DFT results

| Formula | Symmetry | Case | Method | Remark | Result |
|---|---|---|---|---|---|
| H-terminated Ge(001)-(2×1) | - | reaction SnCl4(g) + H* → SnCl3* + HCl(g) (exchange with a surface group; the two bonds swap partners) at a surface Sn atom next to Ge, A = 2.56 nm² per surface cell | r²SCAN+rVV10 | not checked against measurements | E_ads of the unreacted molecule (negative = bound) -0.44 eV; energy of reaction between isolated reactants and isolated products -0.67 eV; reaction energy to the adsorbed product state, referenced to the separated reactants, before desorption -0.86 eV; product desorption energy 0.19 eV |
| HfSiO4 | No. 141 | Br substitutional on O (BrO), atoms exchanged with reservoirs of the pure elements | r²SCAN with HSE06 band edges | not converged with the cell's size; not checked against measurements | defect formation enthalpy with the Fermi energy at midgap 7.14 eV; equilibrium charge state for a mid-gap Fermi level 1 e |
| amorphous InGaZnO_x (In/Ga/Zn molar ratio 1/4/1) | - | Ga atom (bonded to 4 O; 3.97 Å from the defect) at interstitial H (charge -1; as a hydroxyl; nearest metals Ga at 2.5 Å, Zn at 2.7 Å, In at 2.7 Å, Ga at 3.0 Å and In at 3.0 Å) | r²SCAN | such values missed their lab check; a learned potential made the glass; it may ionize in a larger cell; metals trap two of the electrons, and in HSE06 such forms are almost never as stable as charge +1; includes a lasting rearrangement of the glass; the sign means little, as η is near 1 | ⁷¹Ga quadrupole coupling C_Q (eQV_zz/h) 20.3 MHz; ηQ 0.90 |
| a-GaZnO (Ga:Zn = 1:2) | - | Zn atom (bonded to 4 O; 2.96 Å from the defect) at an O vacancy with one H 3.9 Å away (charge -1; as H on metal; the missing O was bonded to 1 Ga and 3 Zn; the metals nearest to the vacant site are Zn at 1.5 Å, Zn at 1.6 Å, Zn at 1.8 Å, Zn at 2.0 Å and Zn at 3.3 Å) | HSE06 on r²SCAN geometries | such values missed their lab check; a learned potential made the glass; metals trap two of the electrons, and in HSE06 such forms are almost never as stable as charge +1 | ⁶⁷Zn C_Q 20.8 MHz |